First-principles data

According to HSE06+D3(BJ), InLuS3 (space group Cmc2_1) (remark: doubtful: it includes the strain energy of another functional's geometry) has a formation energy of -1.56 eV/atom. At the RPA@r²SCAN level, NiCoP (space group P4/nmm) (remark: doubtful: it includes the strain energy of another functional's geometry) shows a formation energy of -0.37 eV/atom. According to optB88-vdW, CdPb3Se4 (space group R-3m) (remark: doubtful: it includes the strain energy of another functional's geometry) has a formation energy of -0.57 eV/atom. At the DFT-r2SCAN level, Nb3TaRb4N8 (space group P-4) shows a formation energy of -1.07 eV/atom. At the optB88-vdW level, GeSiCSn (space group Pmm2) (remark: doubtful: it includes the strain energy of another functional's geometry) shows a formation energy of 0.51 eV/atom. According to MACE-MPA-0 (machine-learned potential), Al3Ir2Ru4Ti3 (space group P-3m1) has a formation energy of -0.89 eV/atom. At the PET-MAD-S 1.6 (machine-learned potential) level, Al6Tl4TiHf (space group I-42m) shows a formation energy of 0.02 eV/atom. At the RPA@PBEsol level, MgMnNi2N (space group P4/mmm) (remark: doubtful: it includes the strain energy of another functional's geometry) shows a formation energy of -0.14 eV/atom. According to DFT (LDA), SnPb2S3 (space group Pmmn) (remark: doubtful: it includes the strain energy of another functional's geometry) has a formation energy of -0.55 eV/atom. At the vdW-DF-cx level, Sn3AuRh4 (space group P4/mmm) (remark: doubtful: it includes the strain energy of another functional's geometry) shows a formation energy of -0.29 eV/atom. According to DFT-PBEsol, Cu2AuBa (space group R-3m) has a formation energy of -0.21 eV/atom. According to r²SCAN+D3(BJ), Ti2ZrSe6 (space group C2/m) has a formation energy of -1.37 eV/atom.